Crystal  Space group  Theory  Average distance between C and its 6 nearest neighbours [Å]
orthorhombic W₄V₈Zr₄C₇N  Fmm2, no. 42  r2SCAN  2.197
triclinic MoNbHf₄C₂N₄  P1, no. 1  r2SCAN  2.253